Computed values

Task: estimate the DFT (r2SCAN) result for an O vacancy with added 2 F near the interface of amorphous HfO2 on amorphous InGaZn4O7 (0.6 Å into the amorphous InGaZn4O7 from interface 1) (remark: one site in one model; a nearby site is lower; a lower state of another sort isn't counted; includes a wider rearrangement of the stack; a lower structure may be missing; not checked against measurements).
Answer: passivation reaction energy (negative if exothermic) exchanging atoms with F2 molecules (Fermi level at mid-gap of amorphous InGaZn4O7) -6.28 eV and passivation reaction energy (negative if exothermic) from 2 HF, releasing H2 (Fermi level at mid-gap of amorphous InGaZn4O7) -0.65 eV

Q: What does HSE06 on r2SCAN+rVV10 geometries give for an isolated slab with 6 metal-atom layers built from bulk P42/nmc ZrO<sub>2</sub> in the (110) orientation (hkl in the 3.6 × 3.6 × 5.2 Å cell setting, 1 H<sub>2</sub>O/26 Å² adsorbed on each face) (remark: this method missed its lab check; it may have no barrier to the lower form; sensitive to the arrangement of H; only metastable; the k-mesh can miss a band edge)?
A: The ionisation energy (from the bulk band edge, face with the higher vacuum level) is 7.93 eV and the ionisation energy (from the bulk band edge, face with the lower vacuum level) is 7.84 eV.

Task: estimate the optB88-vdW//rev-vdW-DF2 result for Mo(C<sub>6</sub>H<sub>6</sub>)<sub>2</sub> on Mo(110) (remark: the same calculation in rev-vdW-DF2 missed its lab check on binding energies).
Answer: harmonic free energy of adsorption at 10 Pa (200 °C) -0.74 eV, harmonic free energy of adsorption at 10 Pa (300 °C) -0.49 eV and harmonic free energy of adsorption at 10 Pa (400 °C) -0.24 eV

Task: estimate the ωB97X-D3(BJ) result for gaseous RuCl(CO)3⁻ (singlet, anion of: tricarbonylchlororuthenium).
Answer: Hirshfeld charge on the Ru atom 0.09 e, Hirshfeld charge on the Cl atom -0.46 e, least positive Hirshfeld charge on one carbonyl ligand -0.24 e and most positive Hirshfeld charge on one carbonyl ligand -0.20 e

Q: What does DFT (r2SCAN) give for an O atom (bonded to 3 In; 3.92 Å from the defect) at interstitial H (charge -1; as H on metal; nearest metals In at 2.0 Å, In at 2.0 Å, In at 2.6 Å, In at 2.8 Å and In at 3.4 Å) in amorphous In<sub>2</sub>O<sub>3</sub> (a-In<sub>2</sub>O<sub>3</sub>) (remark: not checked against measurements; a learned potential made the glass; usually not the lowest form at this charge; without the cell's charged background, about 0.2 eV higher per unit of positive charge; with the core hole its sign may differ)?
A: The initial-state O 1s binding-energy shift (relative to its element's mean in the defect-free film) is -0.05 eV and the initial-state O 1s binding-energy shift (relative to the same atom without the defect) is -0.03 eV.

Task: estimate the scalar-relativistic ωB97M-V result for a single gas-phase pair of neutral Kr and In atoms (collision: head-on, energy: CM frame, electronic state: lowest found) (remark: not checked against measurements).
Answer: distance of closest approach (at 1000 eV) 0.676 Å and distance of closest approach (at 3000 eV) 0.476 Å

Task: estimate the hybrid DFT (HSE06) result for As-site C (CAs) in zinc-blende aluminum arsenide in F-43m (defect charge of -1).
Answer: distance from C to Al (the 4 nearest Al) 2.03 Å and stretching force constant between C and Al (the 4 nearest Al) 6.6 eV/Å²

Q: What does binary-encounter-Bethe (BEB) theory on Hartree-Fock orbitals with an ωB97M-V threshold give for gaseous RuF(OH) (name: fluoro(hydroxo)ruthenium) (remark: not checked against measurements; Hartree-Fock's electronic state may differ from DFT's)?
A: The peak total electron-impact ionization cross section is 7.29 Å² and the electron energy at the peak of the ionization cross section is 98 eV.

Q: What does hybrid DFT (HSE06) give for free-standing monolayer 2H-MoTe<sub>2</sub> with O replacing Te next to a vacancy of Te in the opposite Te plane (remark: not checked against measurements)?
A: The binding energy (positive if they attract) (between neutral defects) is 0.57 eV.

Task: estimate the r2SCAN-D4//ωB97X-D3(BJ) result for gaseous IrOCl2⁻ (triplet, anion of: dichlorooxoiridium) (remark: the singlet is spin-contaminated, so the true gap is probably about twice this).
Answer: electronic energy of the singlet relative to the triplet 0.23 eV

Q: What does HSE06 on r2SCAN geometries give for an O atom (bonded to 3 Ga; 3.10 Å from the defect) at an O vacancy holding one H (charge -1; as H on metal; the missing O was bonded to 3 Ga; nearest metals Ga at 1.5 Å, Ga at 1.7 Å, Ga at 2.1 Å, Ga at 3.2 Å and Ga at 3.4 Å) in amorphous Ga-Zn mixed oxide with a molar Ga-to-Zn ratio of 5:1 (remark: such values missed their lab check; a learned potential made the glass; metals trap two of the electrons, and in HSE06 such forms are almost never as stable as charge +1)?
A: The quadrupole coupling C_Q of ¹⁷O is 6.14 MHz.

Task: estimate the r2SCAN with a full core hole result for an O atom (neighbours Ga at 1.85 Å (which has 4 O), In at 2.19 Å (6 O), In at 2.23 Å (6 O), In at 2.63 Å (6 O); 3.93 Å from the defect) at an O vacancy (charge +2; the missing O was bonded to 2 Ga and 1 Zn; nearest metals Ga at 2.3 Å, Zn at 2.4 Å, Ga at 2.4 Å, Ga at 3.1 Å and In at 3.5 Å) in amorphous InGaZnO<sub>4</sub> (a-InGaZnO<sub>4</sub>) (broadened by 1 eV, energy scale aligned to the experimental peak of ZnO) (remark: such values missed their lab check; a learned potential made the glass).
Answer: onset of the O K-edge absorption (where the cross-section reaches 0.25 Mb) 531.97 eV, centroid of the O K-edge absorption (over 528 to 548 eV) 538.29 eV, peak energy of the O K-edge absorption (1st of 5 peaks) 533.6 eV, peak energy of the O K-edge absorption (2nd of 5 peaks) 536.2 eV, peak energy of the O K-edge absorption (3rd of 5 peaks) 537.9 eV and peak energy of the O K-edge absorption (4th of 5 peaks) 541.4 eV

Task: estimate the scalar-relativistic ωB97M-V result for a single gas-phase pair of neutral Al and Ta atoms (collision: head-on, energy: CM frame, electronic state: lowest found) (remark: not checked against measurements; lacks spin-orbit coupling, which matters here).
Answer: distance of closest approach (at 1 eV) 1.978 Å, distance of closest approach (at 3 eV) 1.823 Å, distance of closest approach (at 10 eV) 1.579 Å, distance of closest approach (at 30 eV) 1.314 Å and distance of closest approach (at 100 eV) 1.033 Å

Task: estimate the one-shot HSE06 on r2SCAN+rVV10 orbitals and geometries result for a free-standing (0001) film of 12 cation layers cut from layered hexagonal (P63/mmc) AlN (hkl relative to a 3.3 Å × 3.3 Å × 4.1 Å cell, unpassivated) (remark: not checked against measurements; the k-mesh can miss a band edge).
Answer: electron affinity (from the bulk band edge, mean of both faces) 0.85 eV

Q: What does ωB97M-V/SMD//B3LYP-D4 with 12 explicit outer waters give for [HfF<sub>2</sub>(OH)<sub>4</sub>]²⁻(aq) (octahedral, S = 0)?
A: The total intrinsic atomic orbital charge on the outer waters is -0.63 e.

Task: estimate the one-shot HSE06 on r2SCAN+rVV10 orbitals and geometries result for an antipolar Pbca Hf<sub>0.5</sub>Zr<sub>0.5</sub>O<sub>2</sub> (201) slab in vacuum (5 cation layers) (pristine surface, alternating planes of hafnium and zirconium, indexed using lattice parameters 10.0, 5.2 and 5.1 Å) (remark: not checked against measurements; it may have no barrier to the lower form; only metastable).
Answer: surface energy (mean of both faces) 1.51 J/m2 and energy relative to the bulk monoclinic (P21/c) phase 757.5 meV per cation

Task: estimate the r2SCAN+rVV10//rev-vdW-DF2 result for the reaction 2 Ru(dmbd)(CO)3(g) + 3/2 Si2H6(g) → Ru2Si3(s) + 6 C2H2(g) + 6 CO(g) + 17/2 H2(g) (dmbd: 2,3-dimethylbutadiene) (remark: this method missed its lab check, putting depositions too far uphill).
Answer: electronic reaction energy 18.72 eV, reaction free energy with each gas at 1 bar (200 °C) 5.78 eV, reaction free energy with each gas at 1 bar (300 °C) 3.47 eV and reaction free energy with each gas at 1 bar (400 °C) 1.15 eV

Q: What does ωB97X-D3(BJ) give for gaseous SiH3(CH2SiMe3) (name: (trimethylsilylmethyl)silane)?
A: The Hirshfeld charge on the central Si atom is 0.30 e, the Hirshfeld charge on each lone H on the central Si is -0.08 e and the Hirshfeld charge on the trimethylsilylmethyl ligand is -0.05 e.

Task: estimate the rev-vdW-DF2 result for the band of the rock of NH2 bonded to Si (the higher in wavenumber of 2 such; one mode per cell) on amorphous Si<sub>3</sub>N<sub>4</sub> at surface coverages of 4.3 nm⁻² for NH<sub>2</sub> and 4.3 nm⁻² for NH (in-plane cell area of 1.2 nm²) (remark: not checked against measurements; one small patch, and a learned potential made the glass).
Answer: infrared intensity (per cell, field normal to the surface) 4.9 km/mol

Task: estimate the HSE06 on r2SCAN geometries result for an O atom (neighbours Ga at 1.90 Å (which has 3 O), Zn at 1.98 Å (4 O), Zn at 2.08 Å (4 O), Zn at 2.09 Å (4 O); 3.1 Å from the defect) at an O vacancy (charge +1; the missing O was bonded to 2 Ga and 2 Zn; nearest metals Ga at 1.8 Å, Ga at 1.8 Å, Zn at 2.3 Å, Zn at 2.4 Å and Zn at 3.5 Å) in amorphous Ga-Zn mixed oxide with a molar Ga-to-Zn ratio of 1:1 (remark: not checked against measurements; a learned potential made the glass; this form is never the stable one in HSE06).
Answer: isotropic ¹⁷O hyperfine coupling -59.5 MHz, principal ¹⁷O hyperfine value (smallest in size) -49.4 MHz, principal ¹⁷O hyperfine value (middle in size) -49.8 MHz and principal ¹⁷O hyperfine value (largest in size) -79.2 MHz

Task: estimate the r2SCAN+rVV10 result for ZrCp(NMe2)3 adsorbed on bare Ni(111) (associative (non-dissociative) adsorption at 1.20 nm⁻²).
Answer: shortest bond from adsorbate N to surface Ni 2.08 Å, largest change in Zr-N bond length on adsorption 0.094 Å, largest change in Zr-C bond length on adsorption 0.089 Å and largest change in C-N bond length on adsorption 0.019 Å

Q: What does r2SCAN+rVV10 give for Rh_5 on bare wz-ZnO(10-10) (lowest-energy structure found, unreacted with the surface) (remark: this method missed its lab check; rests on an intact structure that is metastable against reacting with the surface)?
A: The energy to split into adsorbed clusters of 3 and 2 atoms is 2.10 eV.

Task: estimate the harmonic transition-state theory on optB88-vdW//rev-vdW-DF2 result for the reaction Ru(Me-amd)(CO)* → Ru(Me-amd)* + CO* on Ru/Si-terminated CsCl-type RuSi(110) (Me-amd: N,N'-dimethylacetamidinate) (remark: the same calculation in rev-vdW-DF2 missed its lab check on barriers).
Answer: log10 of the forward rate constant in s⁻¹ (200 °C) 2.6, log10 of the forward rate constant in s⁻¹ (300 °C) 4.3, log10 of the forward rate constant in s⁻¹ (400 °C) 5.5 and log10 of the backward rate constant in s⁻¹ (300 °C, per site at unit coverages) 8.3

Q: What does r2SCAN-D4//rev-vdW-DF2 give for solid Al(NMe3)H3 (molecular solid, space group R3m, 1 formula unit in the primitive cell, assumed isostructural with the gallium analog) (remark: the same calculation in rev-vdW-DF2 missed its lab check on differences between like compounds; the crystal has an imaginary mode)?
A: The static sublimation energy (no vibrations) is 66.0 kJ/mol, the sublimation enthalpy at 298 K is 62.0 kJ/mol and the D4 dispersion part of the static sublimation energy is 26.0 kJ/mol.

Task: estimate the r2SCAN+rVV10 result for tetragonal (P42/nmc) Hf0.5Zr0.5O2 with Ge on 3.12% of the cation sites (stress-free, one quasi-random Zr16Hf15GeO64 cell) (remark: not checked against measurements).
Answer: shortest edge of the pseudocubic cell 5.059 Å, middle edge of the pseudocubic cell 5.061 Å and longest edge of the pseudocubic cell 5.186 Å

Q: What does rev-vdW-DF2 give for a single N-for-Ti substitution 1.3 Å under the terminating Al plane of Al<sub>3</sub>Ti(110) (nitrogen relaxes away from the ideal site) (remark: this method missed its lab check on pure metals; metastable, as a structure with a displaced host atom lies lower)?
A: The substitution energy (N taken from gaseous NH3 minus 3/2 H2, Ti returned to solid Ti) is 2.06 eV and the segregation energy (from the like site 4.0 Å deep, negative if this site is favored) is 0.01 eV.

Task: estimate the binary-encounter-Bethe (BEB) theory on Hartree-Fock orbitals with an ωB97M-V threshold result for gaseous SF5 (name: sulfur pentafluoride) (remark: not checked against measurements).
Answer: total electron-impact ionization cross section at 100 eV 6.80 Å², total electron-impact ionization cross section at 200 eV 6.54 Å², total electron-impact ionization cross section at 500 eV 4.47 Å² and total electron-impact ionization cross section at 1000 eV 2.88 Å²

Q: What does DFT (r2SCAN) give for an In atom (bonded to 6 O; 3.71 Å from the defect) at an O vacancy holding one H (charge +1; as H on metal; the missing O was bonded to 1 In and 2 Ga; nearest metals Ga at 1.8 Å, Ga at 2.2 Å, In at 2.5 Å, Ga at 2.8 Å and In at 3.6 Å) in amorphous In-Ga mixed oxide with a molar In-to-Ga ratio of 1:1 (remark: not checked against measurements; a learned potential made the glass; without the cell's charged background, about 0.2 eV higher per unit of positive charge; with the core hole its sign may differ)?
A: The initial-state In 1s binding-energy shift (relative to its element's mean in the defect-free film) is -0.48 eV and the initial-state In 1s binding-energy shift (relative to the same atom without the defect) is 0.11 eV.

Task: estimate the transition-state theory on rev-vdW-DF2//r2SCAN+rVV10 result for RuO4 adsorbed on a full inhibitor layer of N,N-dimethylaniline (bound by PhNMe2 → C8H10N* + ½ H2; 1.9 per nm²) on bare (0001) face of ruthenium (at a gas pressure of 10 Pa, in a 1.57 nm² simulation cell) (remark: not checked against measurements; its electronic state is in doubt; with estimated vibrations).
Answer: log10 of the equilibrium fractional coverage by the intact molecule, ignoring reactions (250 °C) 0.0

Q: What does HSE06 + one-dimensional multiphonon theory give for a substitutional Os impurity (OsGe) in diamond-cubic germanium (total magnetic moment 0 μB for q = 0 and 1 μB for q = -1) (remark: from an extrapolated curve; such values missed their lab check badly, and real capture can be far faster)?
A: The direct multiphonon capture cross-section at 300 K (electron capture at charge 0) is 2.3e-15 cm², the direct multiphonon capture cross-section at 150 K (electron capture at charge 0) is 2.1e-15 cm², the direct multiphonon capture cross-section at 450 K (electron capture at charge 0) is 2e-15 cm², the direct multiphonon capture coefficient at 300 K (electron capture at charge 0) is 5.8e-08 cm³/s and the activation energy of the capture cross-section near 300 K (electron capture at charge 0) is 0.00 eV.

Task: estimate the r2SCAN on r2SCAN+rVV10 geometries result for a surface Ti atom (bonded to 8 Si, and to Cl and Hf of the adsorbate; level with the adsorbate-free surface's top heavy atom; one of 2 alike) beside intact adsorbed HfCl4 on clean C54-TiSi<sub>2</sub>(001) (surface coverage 0.64 nm⁻²) (remark: the thin slab distorts; the surface is metastable, as it has a lower form; partly dissociated, with a bond stretched by over 18%).
Answer: Bader charge of Ti (ground state) 1.32 e and Bader charge of Ti (with the core hole, counting its charge) 0.92 e

Task: estimate the B2GP-PLYP-D3(BJ)//ωB97X-D3(BJ) result for the gas-phase dissociative electron attachment e⁻ + ZnCl(hfac) → Zn(hfac)⁻ + Cl (hfac: hexafluoroacetylacetonato) (remark: not checked against measurements).
Answer: thermochemical threshold energy at 0 K 2.01 eV